Computed values

1. Y2Rh3AuHg2(221) (Cmmm, no. 65): r2SCAN+rVV10 E_vac − EF 4.30 eV
2. ScCoPdIn (F-43m, no. 216): r²SCAN bulk modulus B 122 GPa